DFT results

r2SCAN+D3(BJ) predicts that a neutral As vacancy in YZnAsO [R-3m] (32-atom cell, from the pure elements) (remark: doubtful) has an E_form of 2.9 eV. r2SCAN predicts that Mg substituting for Lu in La2YLuO6 [P21/c] (1 in 4) has an a-axis length of 5.819 Å, a cell length b of 6.024 Å, a unit-cell parameter c of 10.20 Å, an average distance from the impurity site to the 6 nearest atoms of 2.158 Å and a volumetric strain based on volume per atom of -1.506 %. LDA+U predicts that substitutional Mn on the Cu site (Mn_Cu) in AgCu₂PS₄ [No. 121] (1-in-8 replacement) has a total spin moment per cell of 4.073 μ_B and a largest local magnetic moment (spin contribution) of 4.028 μ_B. r2SCAN gives intermetallic Fe₂CoPt [No. 119] (remark: without LO-TO splitting) a highest-frequency Γ mode without LO–TO splitting of 283 cm^-1. rev-vdW-DF2 predicts that AlGa3Te3Se [Cm] has a volume of 29 Å3/atom. r2SCAN+D3(BJ) predicts that neutral interstitial Cu (Cuᵢ) in CsIrS₂ (cesium iridium sulfide) [No. 194] (32-site supercell, all Δμ = 0 relative to the elemental phases) (remark: doubtful) has an E_form of 3.4 eV. LDA predicts that the (0 1 0) surface of intermetallic Ti₂NbSn [No. 63] (9.6 Å thick layer) has a density of electronic states g(E) within roughly 0.2 eV on either side of the Fermi level of 1.268 states/eV per atom. PBEsol gives NbTi₂C₃ (niobium titanium carbide) [No. 164] a density of electronic states g(E) within roughly 0.4 eV on either side of the Fermi level of 0.271 states/eV per atom. LDA predicts that the (0 1 0) surface of Ba₂GeNAs [No. 11] (6.3 Å thick layer) (remark: doubtful: it includes the strain energy of another functional's geometry) has a surface energy of 0.7 J/m². r2SCAN+rVV10 predicts that the (3 1 1) surface of L12 Fe₃Ga (6.5 Å thick layer) has a workfunction of 4.5 eV. EAM (force field) gives the (10-10) surface of intermetallic Fe₆Co₅Ni [No. 164] (6.9 Å thick layer) a surface energy of 2.0 J/m². HSE12s gives substitutional As on the P site (As_P) (site 4 of 5) in Ga₄Al₆P₅Sb₅ [No. 8] (20% As-doped) a theoretical largest energy gap near the Fermi level of 0.688 eV and a theoretical E_gap (HOMO-LUMO) of 0.688 eV. PBEsol predicts that VGe3O8 [Immm] has an E_f of -1.9 eV/atom. r2SCAN gives CaLaPt4In2 [P-6m2] a density of electronic states g(E) within roughly 0.2 eV on either side of the Fermi level of 0.401 states/eV per atom. PBEsol predicts that intermetallic Ti₂Nb₂MoNi [No. 99] has a theoretical band-gap energy of 0.0 eV. HSE06 predicts that substitutional Cl on the C site (Cl_C) (next to 6 Zr) in Zr₅TiC₆ (zirconium titanium carbide) [No. 2] (1-in-18 replacement) has a density of electronic states g(E) within roughly 0.4 eV on either side of the Fermi level of 0.136 states/eV per atom. HSE06 gives a neutral vacant Ga site (Va_Ga) (site 2 of 5) in Ga₈AsSb₇ [No. 38] (32-site supercell, all Δμ = 0 relative to the elemental phases) (remark: doubtful: a missing or small moment may come from starting with too little spin, or none) an E_form of 2.9 eV. r2SCAN+D3(BJ)-ATM gives Nb substituting for Zr (site 1 of 2) in BaSr3Zr4O12 [Pm] (1 in 8) (remark: doubtful: it includes the strain energy of another functional's geometry) a substitutional energy of 3.1 eV. r2SCAN gives a neutral vacant Ta site (Va_Ta) in intermetallic Ta₃Ni [No. 223] (32-atom supercell) an average outward breathing displacement of the defect's nearest neighbours of -0.009 Å and a maximum displacement of a host atom from its unrelaxed position of 0.183 Å. PBEsol predicts that LaInZnSe₃ (lanthanum indium zinc selenide) [No. 11] has an incompressibility of 26 GPa. PBEsol gives HfTa2WC4 [P2/m] an E_f of -0.6 eV/atom. r2SCAN predicts that substitutional Hf on the Y site (Hf_Y) in Y₃AuAl₃Ge₂ (yttrium gold aluminum germanide) [No. 157] (1-in-9 replacement) has an a-axis length of 7.026 Å, a unit-cell parameter c of 4.208 Å, an average distance from the impurity site to the 15 nearest atoms of 3.232 Å and a volumetric strain based on volume per atom of -1.620 %. HSE06+D3(BJ) predicts that TaMoSSe₃ [No. 156] has a density of electronic states g(E) within roughly 0.4 eV on either side of the Fermi level of 0.286 states/eV per atom. HSE06 gives neutral interstitial H (Hᵢ) in Ti₃CrN₄ (titanium chromium nitride) [No. 47] (32-atom supercell) (remark: doubtful) a total spin moment per cell of 7.022 μ_B. r2SCAN predicts that a neutral vacant Rb site (Va_Rb) in Rb₂AgCl₇ (rubidium silver chloride) [No. 12] (40-atom supercell) has an average outward breathing displacement of the defect's nearest neighbours of 0.104 Å and a maximum displacement of a host atom from its unrelaxed position of 0.251 Å. LDA gives La₂Nb₂O₅S₂ [No. 139] (remark: doubtful: it includes the strain energy of another functional's geometry) an E_f of -2.9 eV/atom. HSE06 gives substitutional Na on the Ta site (Na_Ta) in L12 TaCo₃ [No. 221] (1-in-8 replacement) a substitutional energy of 5.1 eV. HSE06 gives the (11-20) surface of RhTeS₂ [No. 166] (8.8 Å thick layer) a density of electronic states g(E) within roughly 0.2 eV on either side of the Fermi level of 0.220 states/eV per atom. vdW-DF3-opt1 gives the (1 1 0) surface of intermetallic Sr₃CaZn₂ [No. 123] (10.9 Å thick layer) (remark: doubtful: it includes the strain energy of another functional's geometry) a surface energy of 0.6 J/m². EAM (force field) predicts that the (1 1 0) surface of intermetallic Ti₄Ag₃ [No. 139] (6.1 Å thick layer) has a surface energy of 1.2 J/m². HISS predicts that the (1 0 0) surface of Nb₃MoCN₂ [No. 71] (6.5 Å thick layer) has a workfunction of 3.3 eV. r2SCAN gives a neutral vacant Ta site (Va_Ta) in VTaO₄ (vanadium tantalum oxide) [No. 119] (30-atom supercell) a density of electronic states g(E) within roughly 0.4 eV on either side of the Fermi level of 0.145 states/eV per atom, a spin polarization near the Fermi level of 90.10 %, a total spin moment per cell of 5 μ_B and a largest local magnetic moment (spin contribution) of 1.623 μ_B.